WVB₂ in Imm2, orthorhombic; PET-OMat-S (machine-learned potential); ΔEf 0.1 eV atom⁻¹